Crystal & Space group & Case & Functional & Remark & Result & experiment \\
\hline
aluminum-doped 4H-SiC with a doping concentration of 10^20.5 cm⁻³, grown at 2200 °C, an anion share of 0.9 and a hydrogen pressure of 10^−1 bar & - & - & HSE06 defect energies in mass action & hydrogen from H2 or its compound with the anion, whichever gives it the lower chemical potential & log₁₀ of the valence-band hole concentration in cm⁻³ 19.74; dopant chemical potential relative to saturation 0.219 eV & - \\
LuLaTe₃ & Fddd, orthorhombic & - & r2SCAN+rVV10 & - & ΔH_f -1.64 eV/atom & - \\
Cu₁₁Sb₃ & Amm2, orthorhombic & - & r²SCAN & - & calculated band gap 0.00 eV & - \\
Si: silicon with 2 B added and 4 Si removed, in charge state −1, structure 3908e3 & - & - & PBEsol & - & energy difference ΔE with respect to the starting configuration -3.17 eV & - \\
ZrTiAs & I4/mmm & - & r²SCAN & - & average volume per atom 17.7 A^3/atom & - \\
Ni₂TbB₂C & I4/mmm, tetragonal & - & r²SCAN & - & mass density 7.96 g/cm^3; energy relative to the most stable decomposition products -31 meV/atom; density of states at the Fermi energy 0.53 per eV per atom & - \\
rhombohedral UCaO₄ & - & (011̄2) face & r²SCAN & - & valence band maximum below the vacuum level 6.80 eV & - \\
Ca2AcPtGe2 & Pnma & (101) surface & r²SCAN & - & work function 2.29 eV & - \\
Pt₂Pd₂W & R3̄m, rhombohedral & - & r²SCAN & the magnetic order is undecided & magnetic moment per atom 0.10 μB per atom & - \\
TiHfSe₄ & P2/m, monoclinic & - & optB86b-vdW & - & E_exf 25.0 meV/Å^2 & - \\
BeNi₅ & P2/m, monoclinic & - & r²SCAN & - & ΔH_f -0.11 eV/atom & - \\
PdK₂H₄ & I4/mmm, tetragonal & (112) face & r2SCAN+rVV10 & - & γ_surf 0.30 J/m2 & - \\
Tb2Ni2In & Cmmm & - & r²SCAN & - & average volume per atom 20.3 A^3/atom & - \\
CuAlO2, doped with 10^16 cm⁻³ Li, grown at 800 °C with anion share 0.25 and copper share 0 & - & - & r2SCAN & - & log₁₀ of the valence-band hole concentration in cm⁻³ 17.34; log10 dopant solubility [cm^-3] 18.02; dopant chemical potential relative to saturation -0.432 eV & - \\
AlCo₂La₂Ge & P4mm, tetragonal & - & PBEsol & - & average volume per atom 20.2 A^3/atom & - \\
TaCdF₇ & Cmcm, orthorhombic & - & HSE06 & - & calculated lowest direct bandgap 7.25 eV & - \\
Pt2Sc2O7 & Fd-3m & - & r²SCAN & - & magnetic moment per atom 0.00 μB per atom & - \\
Al₃Tc₃Ge₂Si & C2, monoclinic & - & r²SCAN & - & mass density 7.30 g/cm^3; cohesive energy E_c 5.17 eV/atom & - \\
PdPb₂Br₆ & P2₁/c, monoclinic & - & HSE06 & - & calculated band gap 2.39 eV & - \\
rhombohedral perovskite AlLaO₃ & - & - & r2SCAN+rVV10 & - & mass density 6.57 g/cm^3; energy relative to the most stable decomposition products -102 meV/atom; cohesive energy E_c 6.99 eV/atom & density = 6.51 g/cm³ (rhombohedral perovskite) \\
beta-In₂CdSe₄ & I4̄, tetragonal & - & r2SCAN+rVV10 & - & ΔH_f -0.71 eV/atom & - \\
LiGe₂N₃ & Cmc2₁, orthorhombic & - & r²SCAN & - & average volume per atom 11.0 A^3/atom & - \\
Ir₂GeSi & P2₁/m, monoclinic & - & r²SCAN & - & mass density 13.49 g/cm^3; energy relative to the most stable decomposition products 17 meV/atom; cohesive energy E_c 6.22 eV/atom; density of states at the Fermi energy 0.50 per eV per atom & - \\
CuAu-type InAgS₂ & - & - & r²SCAN & - & ΔH_f -0.57 eV/atom & - \\